Simulation summary

At the harmonic transition-state theory on optB88-vdW//rev-vdW-DF2 level, the reaction Al(dmap)(CH3)* → Al(dmap)* + CH3* on Al-terminated Ni2Al3(10-11) (dmap: 1-dimethylamino-2-propoxide) (remark: the same calculation in rev-vdW-DF2 missed its lab check on barriers) shows a log10(kf/s⁻¹) at 200 °C of 4.0, a log10(kf/s⁻¹) at 300 °C of 5.5, a log10(kf/s⁻¹) at 400 °C of 6.5 and a base-10 logarithm of the per-site reverse rate constant in s⁻¹ at 300 °C and unit coverages of 4.8.
According to r²SCAN+rVV10, the reaction Mg-O + H2 → Mg-H + H-O of one molecule with one Mg-O bond in amorphous MgSiO3 (at one 1.91 Å bond picked for a low transition state, with the attacked Mg bonded to 5 O, and the leaving O to 1 Si and 2 Mg at angles of 88° and 170° to the bond, before the molecule comes) (remark: a learned potential made the glass) has a Bader charge on the attacked Mg atom of 1.72 e and a QTAIM charge of the leaving O atom of -1.64 e.
At the ωB97M-V//r²SCAN+rVV10 level, the etch step HF(g) → F (on 1 Zn) + H (on 1 S), with the surface's Zn-S parted (HF splitting its H-F bond, starting over Zn and S) on bare zinc-blende ZnS(110) (1.22 nm² cell) (remark: not checked against measurements) shows an activation energy Ea, referenced to the adsorbed state of 1.04 eV and a saddle-point energy relative to the separated reactants of 0.46 eV.
At the optB88-vdW//rev-vdW-DF2 level, the elementary step SiCl4* → SiCl3* + Cl* on the Si termination of tetragonal WSi2(112) at 6.4 nm⁻² Br precoverage (1.24 nm² surface supercell) (remark: the same calculation in rev-vdW-DF2 missed its lab check on clean surfaces' barriers; the surface itself rearranges; the layer rearranges into a lower form than its reference; the layer has a lower arrangement that the search missed; counts from the reactant's rearranged layer; the top may be too high, as its layer is in a higher form than the reactant's) shows a barrier height from the adsorbed reactant to the transition state of 1.82 eV.
According to r²SCAN, polar Pca2₁ ZrO2 with cation-site fractions of 6.25% Mg and 12.5% Ta (fully relaxed, one Zr26Ta4Mg2O64 SQS, lowest unconstrained polarization switching pathway found for 32 f.u.) (remark: not checked against measurements) has a transition-state energy for polarization switching, relative to the initial polar state of 31.9 meV per formula unit.
According to r²SCAN ΔSCF, an O atom (neighbours Zn at 1.92 Å (which has 4 O), Zn at 2.04 Å (4 O), Ga at 2.08 Å (4 O), In at 2.12 Å (5 O); 2.49 Å from the defect) at an O vacancy (charge 0; the missing O was bonded to 2 Ga and 2 Zn; nearest metals Ga at 1.5 Å, Ga at 1.6 Å, Zn at 2.5 Å, Zn at 2.8 Å and Zn at 3.3 Å) in a-In–Ga–Zn–O with cation ratio In:Ga:Zn = 1:1:4 (remark: not checked against measurements; a learned potential made the glass; includes a lasting rearrangement of the glass) has an oxygen 1s core-level binding energy minus its mean value in the film without defects of -0.01 eV.
According to rev-vdW-DF2, subsurface F_i in Nb(110) (F coverage of 1.6 atoms/nm², most favorable site 2.15 to 4.3 Å beneath the surface) has a smallest of the three fluorine vibration frequencies in the rigid-lattice approximation of 203 cm^-1, a median of the three fluorine vibration frequencies in the rigid-lattice approximation of 218 cm^-1 and a vibrational wavenumber of F in the frozen host (highest of its three modes) of 536 cm^-1.
At the HISS + transition-state theory with a kT/h prefactor level, a near-interface Ga dangling bond with three As back-bonds at HfO2/GaAs(110) (1.0 Å into the GaAs from interface 1, the upper (110) face of GaAs against HfO2, total charge 0, reaction: Ga-H → bare Ga + H in a nearby bond) (remark: one path at one site in one model; the bonds that change differ from those named; not checked against measurements) shows a log10 kf (kf in s⁻¹, ZPE-corrected) at 125 °C of -11.5, a log10 kf (kf in s⁻¹, ZPE-corrected) at 400 °C of -1.3, a log10 of the ZPE-corrected reverse rate constant in s⁻¹ at 125 °C of 5.4 and a log10 of the ZPE-corrected reverse rate constant in s⁻¹ at 400 °C of 8.7.
At the r²SCAN on HSE06 geometries level, the Ta_{Hf}–Ga_{Hf} pair in HfZrO4 (No. 7) (polar orthorhombic phase, Hf and Zr in alternate (001) planes, charge -1, spin 1/2, about C1 symmetry, nucleus: Zr with 7 O at 2.03 to 2.29 Å, 3.44 Å from the atom with the most spin) (remark: not checked against measurements) shows a ⁹¹Zr nuclear quadrupole coupling constant (NQCC) of -24.3 MHz.
According to ωB97X-D3(BJ), the gas-phase formation of Pt(CH3CH2O)F5 and HF from PtF6 and CH3CH2OH by protonolysis has a S(TS) − S(reactants) at 298 K and 1 bar, triplet path, step 1 of 2, reactants at infinite separation of -103.7 J/(mol K) and a ZPE contribution to the activation enthalpy ΔH‡ relative to separated reactants, triplet path, step 1 of 2 of -13.4 kJ/mol.
According to ωB97M-V/C-PCM//B3LYP-D4, the aqueous cleavage of the Si-C bond of SiF3-CH3 (a cluster model of a low-k organosilicate) by F⁻ (6 further explicit waters, etchant at 1 mol/L, associative path) (remark: this method missed its lab check; no saddle was found, so a constrained structure stands in for it) has a free energy of the Si–F bond-forming transition state TS1 relative to the isolated reactants at 25 °C of 32.5 kJ/mol.
According to HSE, Al on Si's site next to C on Si's site in beta-Si3N4 (P63/m) (net spin 1 μB at charge 0 and 0 μB at charge -1, in a metastable form at charge -1) (remark: such barriers missed their lab check, and real ones can be far lower) has a classical thermal barrier for electron capture from the 1D configuration-coordinate model, starting charge state 0 of 2.38 eV, a classical activation energy for hole capture at charge -1, from the CC diagram of 0.26 eV and a Marcus barrier for hole capture in charge state -1 of 0.16 eV.
According to r²SCAN ΔSCF, an O atom (of a hydroxyl; neighbours Ga at 1.91 Å (which has 5 O), In at 2.22 Å (5 O), Ga at 2.30 Å (5 O); H at 1.022 Å; 1.02 Å from the defect) at interstitial H (charge +1; as a hydroxyl; nearest metals Ga at 2.3 Å, In at 2.5 Å, In at 2.5 Å, Ga at 2.6 Å and Ga at 2.8 Å) in a-In–Ga–Zn–O with cation ratio In:Ga:Zn = 1:4:1 (remark: a learned potential made the glass; without the cell's charged background, about 0.2 eV higher per unit of positive charge) has an oxygen 1s core-level binding energy minus its mean value in the film without defects of 1.28 eV.
At the r²SCAN+rVV10 level, a bilayer of MoSiGeN4 (N-Si-N-Mo-N-Ge-N from the bottom) on MoSiGeN4 (N-Ge-N-Mo-N-Si-N from the bottom) in AbBcBbA CbBaBbC stacking (sites lettered from the bottom, anions in capitals) (remark: not checked against measurements) shows a total energy minus that of the AbBcBbA BaAcAaB stacking of 49.41 meV per unit cell, a perpendicular distance between facing atomic planes of neighbouring layers of 3.126 angstrom, a rigid-layer shear (C) mode frequency of 8.8 cm^-1 and an out-of-plane rigid-layer mode frequency of 28.8 cm^-1.
At the GGA-PBEsol level, the band of the bend of OH bonded to Si (mixed with the motion of the slab's own bonds; the higher in wavenumber of 2 such; one mode per cell) at the reacting site before the step O-H* + SiH2I2 → O-SiH2I* + HI on amorphous SiO2 with 4.1 OH per nm² (1.5 nm² cell) (remark: such values missed their lab check in r2SCAN+rVV10; one small patch, and a learned potential made the glass; less sure, as it couples to atoms that were held) shows an ω_harm of 852 cm^-1.
According to ωB97X-D3(BJ), gaseous Se(NH2)(OtBu)⁺ (doublet, cation of: amido(tert-butoxo)selenium) has a zero point energy (ZPE) of 4.139 eV.
According to HISS, an N dangling bond (backed by two Si) near the interface of Si3N4 on the polar faces of GaN (1.8 Å inside the a-Si3N4 layer, measured from interface 2 with the N-face (000-1) of GaN) (remark: one site in one model; the same calculation in HSE06 missed its lab check) has a Fermi level position above the GaN VBM where the stable charge state changes between 0 and -1 of 1.85 eV.
According to CCSD(T)//ωB97X-D3(BJ), the gas-phase dissociative electron attachment e⁻ + InMe2(nBu) → InMe(nBu) + CH3⁻ (remark: not checked against measurements) has a thermodynamic threshold (T = 0 K) of 2.68 eV.
According to DD-PBE0 on HSE06 geometries, the Si_{Zr}–Nb_{Zr} pair in monoclinic ZrO2 (No. 14) (charge 0, spin 1/2, about C1 symmetry, nucleus: Zr with 7 O at 2.03 to 2.36 Å, 3.5 Å from the atom with the most spin) (remark: not checked against measurements) has a ⁹¹Zr nuclear quadrupole coupling constant (NQCC) of -52.0 MHz.
According to HSE, the Si_{C}–N_{C} pair in 4H-SiC (4H polytype, charge 0, spin 1/2, on the hexagonal site of C and the quasi-cubic site of C, about Cs symmetry, nucleus: Si with 4 C at 1.88 Å, 4.92 Å from the atom with the most spin) (remark: this charge is never the stable one; the isotropic part lacks core polarization) has an isotropic ²⁹Si hyperfine parameter A_iso of -35.4 MHz and an axial spin-dipolar term b of the ²⁹Si A-tensor (A∥ = a_iso + 2b) of -0.03 MHz.
According to r²SCAN ΔSCF on HSE06 geometries, an added S atom (bonded to 2 Al at 2.21 to 2.43 Å and 2 In at 2.46 to 2.47 Å; 0.3 Å into the amorphous Al2O3 from the interface) at an O vacancy with added S (charge 0; 0.3 Å into the amorphous Al2O3 from the interface) in a stack of amorphous Al2O3 film on amorphous InGaZnO4 (remark: atoms' shifts narrowly missed their lab check; one small model of the interface; includes a wider rearrangement of the stack) has a core-level S 2p3/2 binding energy (on a scale that puts the mean O 1s line of the amorphous Al2O3 at 531 eV, calibrated to one measured line of each element) of 161.88 eV.
According to rev-vdW-DF2//r²SCAN+rVV10, the reaction NH2N(CH3)2(g) → NH2* + N(CH3)2* (dissociative adsorption; NH2 goes to the Al rest atom and N(CH3)2 to the Al adatom) at an adatom and the nearest rest atom (bare Al and bare Al) on clean 2×2-reconstructed AlN(0001) with aluminum adatoms (1.00 nm² surface cell) (remark: not checked against measurements) has a pre-reaction adsorption energy (negative = energetically favorable) of -1.66 eV and a ΔE_rxn (separated reactants → product) of -4.38 eV.
According to r²SCAN-D4/SMD//B3LYP-D4, F⁻-induced Si–O bond scission in the SiO2 model cluster SiF3-OSiH3 in water (with 2 extra explicit water molecules and 1 M etchant, via an associative route) (remark: this method missed its lab check; no saddle was found, so a constrained structure stands in for it) has a free energy of the Si–F bond-forming transition state TS1 relative to the isolated reactants at 25 °C of 21.3 kJ/mol.
At the DD-PBE0 on HSE06 geometries level, a Fe_{i} center in zinc-blende GaAs (charge +1, spin 3/2, about C3v symmetry, nucleus: As with 4 Ga at 2.47 to 2.53 Å and 1 Fe at 2.78 Å, 2.78 Å from the atom with the most spin, mean of 3 alike) shows an arsenic-75 quadrupolar coupling constant CQ of 23.5 MHz and a Voronoi spin population of the atom of 0.023 electrons.
According to optB86b-vdW on r²SCAN geometries, a Zn_{O} center in IrO2 (No. 136) (remark: not checked against measurements) has a dissolution energy of Zn with bulk Zn and O2 as reference states of 4.43 eV.
At the HSE level, the H_{i}–H_{i} pair in zircon (ZrSiO4) (charge +1, spin 1/2, about C1 symmetry, nucleus: O with 1 Si at 1.61 Å and 2 Zr at 2.16 to 2.21 Å, 2.16 Å from the atom with the most spin) (remark: this charge is never the stable one; the sign means little, as η is near 1) shows an eQV_zz/h at the ¹⁷O nucleus of -2.78 MHz and an EFG asymmetry (Vxx − Vyy)/Vzz of 0.99.
According to ωB97M-V//ωB97X-D3(BJ), the gas-phase abstraction Ga(CH3)3 + CF3 → Ga(CH2)(CH3)2 + CHF3 has an Eckart transmission coefficient for the highest-energy transition state at 100 °C of 5.9, an Eckart transmission coefficient for the highest-energy transition state at 200 °C of 3, an Eckart transmission coefficient for the highest-energy transition state at 300 °C of 2.1 and an Eckart transmission coefficient for the highest-energy transition state at 400 °C of 1.7.
At the r²SCAN with half a core hole level, an O atom (neighbours Ga at 1.89 Å (which has 3 O), Zn at 1.98 Å (4 O), In at 2.09 Å (5 O); 2.6 Å from the defect) at an O vacancy (charge 0; the missing O was bonded to 2 In and 1 Ga; nearest metals Ga at 1.6 Å, In at 1.7 Å, In at 2.2 Å, Zn at 3.8 Å and In at 3.9 Å) in a-In–Ga–Zn–O with cation ratio In:Ga:Zn = 2:1:1 (remark: such values missed their lab check; a learned potential made the glass) shows a defect-induced shift of the same atom's O K-edge onset of -1.11 eV and an O K-edge XAS spectral centroid relative to that of the same atom in the absence of the defect of -0.29 eV.
According to HSE, the F_{i}–In_{Ga} pair in wurtzite GaN (charge 0, spin 1/2, about C1 symmetry, nucleus: Ga with 4 N at 1.90 to 1.93 Å, 1.9 Å from the atom with the most spin) (remark: this charge is never the stable one; the sign means little, as η is near 1) has a ⁶⁹Ga quadrupole coupling constant of 15.1 MHz and an EFG asymmetry (Vxx − Vyy)/Vzz of 0.93.
According to HISS, a regular O atom near the interface of amorphous SiO2 on rutile SnO2(101) (1.9 Å into the amorphous SiO2 from interface 1, total charge +1, reaction: O-H → H on another O, sought towards the channel's middle) (remark: one path at one site in one model; a route with other bond changes is lower; not checked against measurements) has a forward activation energy of 1.18 eV and a reverse energy barrier of 0.37 eV.
According to ωB97M-V//ωB97X-D3(BJ), the gas-phase dissociation Hf(OMe)4(py)⁻ → Hf(OMe)3(py) + OCH3⁻ (py: pyridine) (remark: not checked against measurements) has a 0 K dissociation energy of 3.37 eV.
According to LAK on r²SCAN geometries, a Ga atom (bonded to 4 O; 2.39 Å from the defect) at an O vacancy holding two H (charge +2; as one H on metal and a hydroxyl; the missing O was bonded to 2 In, 1 Ga and 1 Zn; nearest metals Zn at 1.8 Å, Ga at 1.9 Å, In at 2.8 Å, In at 2.8 Å and In at 3.2 Å) in a-In–Ga–Zn–O with cation ratio In:Ga:Zn = 3:2:1 (remark: such values missed their lab check; a learned potential made the glass) has a NQCC C_Q for Ga-71 of -7.9 MHz.